Relaxed structures from a DFT study of HCOOH adsorbed on Ru(0001) precovered with 2.9 tmm per nm²

They can include metastable forms and reference structures, such as a clean host or a free molecule. Learned potentials proposed many of the starting structures, and made any amorphous part.

A slab (C13H20O2Ru64), relaxed in rev-vdW-DF2 with the first 32 atoms held:
99
Lattice="10.8425 0 0 -5.4212 9.3898 0 0 0 25" pbc="T T F"
Ru 0 1.565 6
Ru 2.711 1.565 6
Ru 5.421 1.565 6
Ru 8.132 1.565 6
Ru -1.355 3.912 6
Ru 1.355 3.912 6
Ru 4.066 3.912 6
Ru 6.777 3.912 6
Ru -2.711 6.26 6
Ru 0 6.26 6
Ru 2.711 6.26 6
Ru 5.421 6.26 6
Ru -4.066 8.607 6
Ru -1.355 8.607 6
Ru 1.355 8.607 6
Ru 4.066 8.607 6
Ru 1.355 0.783 8.138
Ru 4.066 0.783 8.138
Ru 6.777 0.783 8.138
Ru 9.487 0.783 8.138
Ru 0 3.13 8.138
Ru 2.711 3.13 8.138
Ru 5.421 3.13 8.138
Ru 8.132 3.13 8.138
Ru -1.355 5.477 8.138
Ru 1.355 5.477 8.138
Ru 4.066 5.477 8.138
Ru 6.777 5.477 8.138
Ru -2.711 7.825 8.138
Ru 0 7.825 8.138
Ru 2.711 7.825 8.138
Ru 5.421 7.825 8.138
Ru 0 1.569 10.259
Ru 2.718 1.568 10.257
Ru 5.42 1.569 10.258
Ru 8.14 1.568 10.257
Ru -1.349 3.896 10.254
Ru 1.357 3.906 10.277
Ru 4.072 3.905 10.262
Ru 6.787 3.905 10.276
Ru -2.714 6.267 10.258
Ru 0.013 6.268 10.257
Ru 2.72 6.264 10.281
Ru 5.422 6.264 10.279
Ru -4.063 8.602 10.277
Ru -1.351 8.608 10.273
Ru 1.364 8.603 10.277
Ru 4.071 8.611 10.256
Ru 1.349 0.796 12.299
Ru 6.789 0.794 12.298
Ru 1.386 5.466 12.312
Ru 4.07 5.469 12.306
Ru 6.748 5.464 12.312
Ru -1.351 5.553 12.338
Ru -2.729 7.832 12.307
Ru 0.024 7.839 12.304
Ru 4.066 0.739 12.357
Ru 9.488 0.803 12.374
Ru 2.703 3.119 12.364
Ru 5.437 3.118 12.366
Ru 0.013 3.186 12.364
Ru 8.13 3.184 12.361
Ru 2.709 7.821 12.378
Ru 5.43 7.824 12.373
C -0.074 4.046 14.383
C 8.232 4.002 14.383
C -1.354 4.766 14.414
C 9.471 0.58 14.527
C 4.068 0.731 14.524
C 4.073 2.177 14.508
C 2.824 2.911 14.514
C 5.325 2.905 14.515
C -1.378 6.205 14.469
C 2.823 7.776 14.549
C 5.343 7.815 14.546
C 4.073 8.514 14.52
H 7.367 4.609 14.702
H 0.778 4.686 14.682
H -2.314 6.699 14.764
H -0.466 6.728 14.788
H 3.154 0.265 14.913
H 4.981 0.259 14.909
H 8.55 1.01 14.941
H 1.966 2.34 14.891
H 6.183 2.328 14.884
H 2.899 6.75 14.929
H 5.317 6.797 14.948
H -0.472 1.042 14.954
H -0.054 3.113 14.968
H 8.255 3.063 14.959
H 2.886 3.914 14.957
H 5.275 3.906 14.965
H 1.973 8.321 14.978
H -4.663 8.395 14.955
H -1.863 5.412 16.596
O 6.653 5.709 16.881
O -2.064 5.264 17.553
C 7.458 5.42 17.738
H 7.206 5.245 18.802

A slab (C13H20O2Ru64), relaxed in rev-vdW-DF2 with the first 32 atoms held:
99
Lattice="10.8425 0 0 -5.4212 9.3898 0 0 0 25" pbc="T T F"
Ru 0 1.565 6
Ru 2.711 1.565 6
Ru 5.421 1.565 6
Ru 8.132 1.565 6
Ru -1.355 3.912 6
Ru 1.355 3.912 6
Ru 4.066 3.912 6
Ru 6.777 3.912 6
Ru -2.711 6.26 6
Ru 0 6.26 6
Ru 2.711 6.26 6
Ru 5.421 6.26 6
Ru -4.066 8.607 6
Ru -1.355 8.607 6
Ru 1.355 8.607 6
Ru 4.066 8.607 6
Ru 1.355 0.783 8.138
Ru 4.066 0.783 8.138
Ru 6.777 0.783 8.138
Ru 9.487 0.783 8.138
Ru 0 3.13 8.138
Ru 2.711 3.13 8.138
Ru 5.421 3.13 8.138
Ru 8.132 3.13 8.138
Ru -1.355 5.477 8.138
Ru 1.355 5.477 8.138
Ru 4.066 5.477 8.138
Ru 6.777 5.477 8.138
Ru -2.711 7.825 8.138
Ru 0 7.825 8.138
Ru 2.711 7.825 8.138
Ru 5.421 7.825 8.138
Ru 0.023 1.568 10.252
Ru 2.716 1.564 10.28
Ru 5.435 1.561 10.258
Ru 8.119 1.573 10.251
Ru -1.356 3.906 10.28
Ru 1.368 3.909 10.28
Ru 4.075 3.908 10.26
Ru 6.786 3.903 10.257
Ru 2.721 6.249 10.281
Ru -2.698 6.254 10.258
Ru 0.001 6.259 10.261
Ru 5.424 6.255 10.279
Ru -4.056 8.602 10.275
Ru -1.344 8.6 10.258
Ru 1.36 8.611 10.279
Ru 4.074 8.586 10.252
Ru 9.555 0.743 12.306
Ru 1.376 0.788 12.31
Ru 4.084 0.779 12.3
Ru 0.004 3.162 12.317
Ru 1.357 5.478 12.304
Ru 6.789 5.46 12.298
Ru 2.683 7.802 12.316
Ru 5.425 7.806 12.308
Ru 6.83 0.743 12.367
Ru 2.713 3.126 12.375
Ru 5.451 3.112 12.373
Ru 8.193 3.105 12.368
Ru -1.359 5.469 12.367
Ru 4.078 5.481 12.383
Ru -2.738 7.837 12.354
Ru 0.003 7.837 12.367
C 9.003 2.53 14.349
C 7.72 0.336 14.352
C 10.241 0.336 14.396
C 8.999 1.06 14.394
C 2.768 3.224 14.55
C 5.282 3.203 14.533
C 4.029 3.945 14.527
C -1.456 5.664 14.517
C -1.489 7.113 14.508
C -2.753 7.812 14.521
C -0.244 7.855 14.515
H -0.858 2.956 14.643
C 4.047 5.396 14.559
H 2.41 8.663 14.647
H 0.3 0.864 14.736
H 4.79 8.673 14.715
H 6.904 0.789 14.94
H 2.805 2.187 14.904
H 5.204 2.187 14.942
H 8.208 3.02 14.934
H 1.897 3.784 14.916
H -2.369 5.192 14.902
H -3.606 7.232 14.897
H -2.733 8.829 14.928
H -0.333 8.885 14.885
H 6.132 3.754 14.953
H -0.546 5.227 14.951
H 4.961 5.839 14.971
H 3.137 5.867 14.951
H 0.607 7.324 14.963
H 2.874 2.943 16.745
O 1.813 0.847 16.919
O 2.828 2.722 17.709
C 2.224 1.528 17.831
H 2.155 1.251 18.901

A slab (C13H20O2Ru64), relaxed in rev-vdW-DF2 with the first 32 atoms held:
99
Lattice="10.8425 0 0 -5.4212 9.3898 0 0 0 25" pbc="T T F"
Ru 0 1.565 6
Ru 2.711 1.565 6
Ru 5.421 1.565 6
Ru 8.132 1.565 6
Ru -1.355 3.912 6
Ru 1.355 3.912 6
Ru 4.066 3.912 6
Ru 6.777 3.912 6
Ru -2.711 6.26 6
Ru 0 6.26 6
Ru 2.711 6.26 6
Ru 5.421 6.26 6
Ru -4.066 8.607 6
Ru -1.355 8.607 6
Ru 1.355 8.607 6
Ru 4.066 8.607 6
Ru 1.355 0.783 8.138
Ru 4.066 0.783 8.138
Ru 6.777 0.783 8.138
Ru 9.487 0.783 8.138
Ru 0 3.13 8.138
Ru 2.711 3.13 8.138
Ru 5.421 3.13 8.138
Ru 8.132 3.13 8.138
Ru -1.355 5.477 8.138
Ru 1.355 5.477 8.138
Ru 4.066 5.477 8.138
Ru 6.777 5.477 8.138
Ru -2.711 7.825 8.138
Ru 0 7.825 8.138
Ru 2.711 7.825 8.138
Ru 5.421 7.825 8.138
Ru 0.02 6.271 10.248
Ru 0 1.572 10.262
Ru 2.716 1.568 10.258
Ru 5.421 1.57 10.259
Ru 8.139 1.567 10.257
Ru -1.35 3.891 10.251
Ru 1.355 3.907 10.278
Ru 4.072 3.907 10.261
Ru 6.786 3.907 10.278
Ru -2.718 6.272 10.253
Ru 2.723 6.266 10.281
Ru 5.423 6.263 10.283
Ru -4.062 8.604 10.28
Ru -1.351 8.611 10.275
Ru 1.364 8.606 10.28
Ru 4.071 8.612 10.26
Ru 1.349 0.799 12.301
Ru 6.788 0.799 12.299
Ru 1.39 5.468 12.31
Ru 4.067 5.471 12.307
Ru 6.759 5.451 12.325
Ru -1.346 5.554 12.302
Ru -2.724 7.835 12.312
Ru 0.019 7.836 12.306
Ru 4.064 0.746 12.357
Ru 9.488 0.812 12.377
Ru 2.697 3.122 12.363
Ru 5.429 3.121 12.367
Ru 0.006 3.196 12.369
Ru 8.122 3.191 12.359
Ru 2.705 7.83 12.383
Ru 5.425 7.823 12.372
C 8.164 4.24 14.313
C -0.138 4.139 14.374
C -1.378 4.927 14.389
C -1.331 6.364 14.388
C 9.491 0.622 14.537
C 4.065 0.757 14.524
C 4.052 2.203 14.508
C 2.794 2.922 14.515
C 5.298 2.943 14.516
C 5.3 7.822 14.546
C 4.046 8.557 14.529
H 7.319 4.911 14.591
C 2.78 7.849 14.56
H 0.739 4.732 14.694
H -0.395 6.84 14.718
H -2.229 6.905 14.717
H 3.167 0.275 14.927
H 4.987 0.3 14.907
H -0.429 1.056 14.945
H 1.94 2.344 14.89
H 6.155 2.379 14.903
H -0.176 3.199 14.948
H 8.083 3.314 14.906
H 5.231 3.95 14.95
H 5.244 6.783 14.899
H -4.665 8.367 14.914
H 8.592 1.091 14.957
H 2.842 3.927 14.955
H 2.824 6.825 14.953
H 1.939 8.421 14.969
H 5.538 7.828 16.752
O -2.964 8.046 16.904
O 5.774 7.745 17.71
C -3.735 7.862 17.819
H -3.435 7.766 18.881

A slab (C13H20O2Ru64), relaxed in rev-vdW-DF2 with the first 32 atoms held:
99
Lattice="10.8425 0 0 -5.4212 9.3898 0 0 0 25" pbc="T T F"
Ru 0 1.565 6
Ru 2.711 1.565 6
Ru 5.421 1.565 6
Ru 8.132 1.565 6
Ru -1.355 3.912 6
Ru 1.355 3.912 6
Ru 4.066 3.912 6
Ru 6.777 3.912 6
Ru -2.711 6.26 6
Ru 0 6.26 6
Ru 2.711 6.26 6
Ru 5.421 6.26 6
Ru -4.066 8.607 6
Ru -1.355 8.607 6
Ru 1.355 8.607 6
Ru 4.066 8.607 6
Ru 1.355 0.783 8.138
Ru 4.066 0.783 8.138
Ru 6.777 0.783 8.138
Ru 9.487 0.783 8.138
Ru 0 3.13 8.138
Ru 2.711 3.13 8.138
Ru 5.421 3.13 8.138
Ru 8.132 3.13 8.138
Ru -1.355 5.477 8.138
Ru 1.355 5.477 8.138
Ru 4.066 5.477 8.138
Ru 6.777 5.477 8.138
Ru -2.711 7.825 8.138
Ru 0 7.825 8.138
Ru 2.711 7.825 8.138
Ru 5.421 7.825 8.138
Ru 0 1.572 10.26
Ru 2.717 1.568 10.257
Ru 5.421 1.57 10.258
Ru 8.139 1.568 10.257
Ru -1.35 3.893 10.252
Ru 1.356 3.907 10.278
Ru 4.073 3.907 10.261
Ru 6.786 3.906 10.278
Ru -2.717 6.27 10.254
Ru 0.017 6.269 10.251
Ru 2.722 6.265 10.282
Ru 5.423 6.264 10.284
Ru -4.062 8.604 10.279
Ru -1.351 8.609 10.273
Ru 1.365 8.605 10.278
Ru 4.071 8.612 10.26
Ru 1.349 0.798 12.299
Ru 6.788 0.799 12.298
Ru 1.388 5.466 12.312
Ru 4.066 5.469 12.309
Ru 6.754 5.455 12.32
Ru -1.349 5.555 12.314
Ru -2.727 7.833 12.308
Ru 0.021 7.837 12.303
Ru 4.066 0.741 12.355
Ru 9.489 0.812 12.376
Ru 2.699 3.119 12.362
Ru 5.429 3.119 12.368
Ru 0.007 3.194 12.367
Ru 8.124 3.19 12.363
Ru 2.706 7.83 12.378
Ru 5.427 7.826 12.377
C 8.186 4.165 14.343
C -0.114 4.117 14.374
C -1.371 4.879 14.401
C -1.347 6.315 14.414
C 9.5 0.616 14.534
C 4.075 0.732 14.52
C 4.052 2.178 14.506
C 2.79 2.888 14.511
C 5.292 2.928 14.517
C 2.787 7.844 14.55
C 4.057 8.55 14.522
H 7.331 4.813 14.63
C 5.312 7.815 14.556
H 0.754 4.726 14.688
H -2.262 6.838 14.73
H -0.421 6.808 14.742
H 3.171 0.249 14.913
H 4.998 0.278 14.905
H -0.422 1.05 14.944
H 1.939 2.294 14.87
H 6.155 2.365 14.896
H -0.128 3.177 14.949
H 8.138 3.235 14.932
H 2.826 6.822 14.943
H 5.252 6.771 14.889
H 8.6 1.08 14.956
H 2.828 3.883 14.971
H 5.213 3.928 14.963
H -4.67 8.362 14.962
H 1.949 8.425 14.956
H 4.72 7.576 16.707
O 3.943 5.354 16.792
C 4.083 6.109 17.729
O 4.53 7.372 17.657
H 3.858 5.849 18.781

A slab (C13H20O2Ru64), relaxed in rev-vdW-DF2 with the first 32 atoms held:
99
Lattice="10.8425 0 0 -5.4212 9.3898 0 0 0 25" pbc="T T F"
Ru 0 1.565 6
Ru 2.711 1.565 6
Ru 5.421 1.565 6
Ru 8.132 1.565 6
Ru -1.355 3.912 6
Ru 1.355 3.912 6
Ru 4.066 3.912 6
Ru 6.777 3.912 6
Ru -2.711 6.26 6
Ru 0 6.26 6
Ru 2.711 6.26 6
Ru 5.421 6.26 6
Ru -4.066 8.607 6
Ru -1.355 8.607 6
Ru 1.355 8.607 6
Ru 4.066 8.607 6
Ru 1.355 0.783 8.138
Ru 4.066 0.783 8.138
Ru 6.777 0.783 8.138
Ru 9.487 0.783 8.138
Ru 0 3.13 8.138
Ru 2.711 3.13 8.138
Ru 5.421 3.13 8.138
Ru 8.132 3.13 8.138
Ru -1.355 5.477 8.138
Ru 1.355 5.477 8.138
Ru 4.066 5.477 8.138
Ru 6.777 5.477 8.138
Ru -2.711 7.825 8.138
Ru 0 7.825 8.138
Ru 2.711 7.825 8.138
Ru 5.421 7.825 8.138
Ru 0.022 1.567 10.254
Ru 2.716 1.564 10.28
Ru 5.436 1.561 10.259
Ru 8.119 1.572 10.252
Ru -1.356 3.907 10.279
Ru 1.368 3.909 10.281
Ru 4.075 3.908 10.26
Ru 6.786 3.904 10.256
Ru 2.721 6.249 10.279
Ru -2.698 6.254 10.258
Ru 0.001 6.26 10.261
Ru 5.425 6.255 10.279
Ru -4.057 8.602 10.275
Ru -1.344 8.6 10.258
Ru 1.36 8.612 10.279
Ru 4.074 8.587 10.252
Ru 9.554 0.741 12.31
Ru 1.376 0.788 12.31
Ru 4.085 0.78 12.3
Ru 0.001 3.162 12.32
Ru 1.357 5.479 12.303
Ru 6.788 5.461 12.298
Ru 2.685 7.798 12.313
Ru 5.424 7.806 12.308
Ru 6.831 0.745 12.37
Ru 2.712 3.127 12.375
Ru 5.45 3.113 12.373
Ru 8.192 3.108 12.365
Ru -1.36 5.471 12.368
Ru 4.078 5.482 12.383
Ru -2.738 7.84 12.354
Ru 0.005 7.838 12.367
C 9.016 2.551 14.341
C 10.215 0.338 14.408
C 7.692 0.385 14.374
C 8.986 1.082 14.398
C 2.76 3.232 14.549
C 5.273 3.2 14.533
C 4.024 3.949 14.527
C -1.471 5.674 14.516
C -1.489 7.123 14.508
C -2.747 7.834 14.521
C -0.237 7.852 14.515
H -0.834 2.961 14.624
C 4.048 5.399 14.558
H 0.282 0.855 14.743
H 2.36 8.716 14.682
H 4.748 8.678 14.731
H 2.792 2.195 14.905
H 5.186 2.184 14.939
H 8.238 3.062 14.931
H 1.891 3.796 14.913
H -2.391 5.213 14.896
H -3.605 7.265 14.902
H -2.716 8.854 14.923
H -0.313 8.882 14.888
H 6.89 0.869 14.956
H 6.126 3.744 14.957
H -0.569 5.227 14.956
H 4.965 5.838 14.97
H 3.141 5.875 14.952
H 0.609 7.31 14.96
H 2.856 2.948 16.747
O 1.784 0.857 16.914
O 2.809 2.723 17.71
C 2.2 1.531 17.829
H 2.132 1.249 18.897

A slab (C13H20O2Ru64), relaxed in rev-vdW-DF2 with the first 32 atoms held:
99
Lattice="10.8425 0 0 -5.4212 9.3898 0 0 0 25" pbc="T T F"
Ru 0 1.565 6
Ru 2.711 1.565 6
Ru 5.421 1.565 6
Ru 8.132 1.565 6
Ru -1.355 3.912 6
Ru 1.355 3.912 6
Ru 4.066 3.912 6
Ru 6.777 3.912 6
Ru -2.711 6.26 6
Ru 0 6.26 6
Ru 2.711 6.26 6
Ru 5.421 6.26 6
Ru -4.066 8.607 6
Ru -1.355 8.607 6
Ru 1.355 8.607 6
Ru 4.066 8.607 6
Ru 1.355 0.783 8.138
Ru 4.066 0.783 8.138
Ru 6.777 0.783 8.138
Ru 9.487 0.783 8.138
Ru 0 3.13 8.138
Ru 2.711 3.13 8.138
Ru 5.421 3.13 8.138
Ru 8.132 3.13 8.138
Ru -1.355 5.477 8.138
Ru 1.355 5.477 8.138
Ru 4.066 5.477 8.138
Ru 6.777 5.477 8.138
Ru -2.711 7.825 8.138
Ru 0 7.825 8.138
Ru 2.711 7.825 8.138
Ru 5.421 7.825 8.138
Ru 5.418 6.262 10.249
Ru 0.012 1.572 10.251
Ru 2.704 1.567 10.253
Ru 5.437 1.563 10.262
Ru 8.124 1.57 10.254
Ru -1.354 3.902 10.299
Ru 1.358 3.902 10.251
Ru 4.07 3.908 10.285
Ru 6.782 3.903 10.261
Ru -2.707 6.259 10.279
Ru -0.004 6.261 10.267
Ru 2.719 6.263 10.258
Ru -4.072 8.603 10.284
Ru -1.346 8.589 10.263
Ru 1.362 8.61 10.261
Ru 4.069 8.594 10.253
Ru 1.291 0.778 12.339
Ru 4.06 0.773 12.291
Ru 9.484 0.78 12.283
Ru 2.741 3.078 12.345
Ru -1.364 5.484 12.343
Ru 1.368 5.49 12.295
Ru 4.016 5.47 12.346
Ru 6.771 5.466 12.302
Ru -2.69 7.866 12.332
Ru 6.716 0.765 12.363
Ru 8.164 3.077 12.357
Ru 0.033 3.176 12.355
Ru 5.453 3.179 12.352
Ru -0.021 7.767 12.364
Ru 5.451 7.772 12.351
Ru 2.723 7.872 12.351
C -0.897 7.506 14.295
O -2.085 8.149 14.312
C 2.774 2.609 14.449
C 0.947 0.95 14.462
C 6.315 0.961 14.485
C 1.361 2.329 14.456
C 6.781 2.33 14.465
C 8.185 2.659 14.475
C 0.414 3.421 14.473
C 5.832 3.413 14.46
C 3.614 5.671 14.452
O -1.16 6.03 14.493
C 4.089 7.032 14.456
C 5.511 7.301 14.465
C 3.104 8.085 14.47
H 3.386 1.739 14.726
H 0.843 4.396 14.742
H 6.278 4.379 14.742
H 2.553 5.584 14.729
H 6.131 6.429 14.721
H -0.09 0.781 14.781
H 5.257 0.849 14.756
H 8.849 1.841 14.784
H 3.481 9.068 14.778
H 1.663 0.251 14.911
H -2.035 6.005 14.939
H 6.944 0.255 15.025
H -0.516 3.243 15.01
H 4.908 3.209 14.999
H 3.057 3.512 14.987
H 8.432 3.603 14.976
H 4.244 4.968 14.993
H 2.162 7.82 14.967
H 5.841 8.186 15.005
H -0.228 7.804 15.13
